RhPdZnGa in F-43m was studied in vdW-DF3-opt1, where its density of states within about 0.2 eV of the Fermi energy equals 0.477 states/eV per atom and its mean Fermi velocity ⟨vF⟩ equals 5.073 10⁵ m/s.
Within vdW-DF3-opt1, NbMo4Cr in P4/mmm is found to have a density of states within about 0.2 eV of the Fermi energy of 0.670 states/eV per atom.
The (11-20) surface of PdNiCuIn2 in P3m1 (8.6 Å film) was studied in HSE06 (remark: doubtful), where its density of states within about 0.2 eV of the Fermi energy equals 0.418 states/eV per atom.
Within PBEsol, the (10-10) surface plane of BaCa3Pd in P6_3/mmc (7.0 Å thick film) (remark: doubtful) is found to have a density of states within about 0.2 eV of the Fermi energy of 0.865 states/eV per atom.
The (100) surface plane of Zr2TiSi2 in P4/mbm (6.8 Å thick film) was studied in LDA, where its density of states within about 0.2 eV of the Fermi energy equals 1.299 states/eV per atom.
A sheet of V2MoS6 in C2/m (2 layers) was studied in vdW-DF2 (remark: doubtful), where its density of states within about 0.2 eV of the Fermi energy equals 0.400 states/eV per atom.
The (110) surface of Ti2RuAu in P4/mmm (10.7 Å film) was studied in HSE06 (remark: doubtful), where its density of states within about 0.2 eV of the Fermi energy equals 0.643 states/eV per atom.
The (100) surface of Y5Bi4Se in I4/m (19.4 Å film) was studied in PBEsol (remark: doubtful), where its density of states within about 0.2 eV of the Fermi energy equals 0.313 states/eV per atom.
Within PBEsol, the (110) surface plane of Zr4TiC5 in I4/mmm (6.9 Å thick film) is found to have a density of states within about 0.2 eV of the Fermi energy of 0.206 states/eV per atom.
Within BEEF-vdW, the (001) surface plane of chromium tetraboride in Pnnm (8.5 Å thick film) is found to have a density of states within about 0.2 eV of the Fermi energy of 0.269 states/eV per atom, a spin polarization near the Fermi level of -3.76 % and a maximum local spin moment of 0.892 μ_B.
The (0001) surface plane of Ni2Sn3 in P6_3/mmc (18.5 Å thick film) was studied in HSE06, where its density of states within about 0.2 eV of the Fermi energy equals 0.352 states/eV per atom.
The (100) surface plane of WPtCu in P4/nmm (5.5 Å thick film) was studied in vdW-DF, where its density of states within about 0.2 eV of the Fermi energy equals 0.613 states/eV per atom.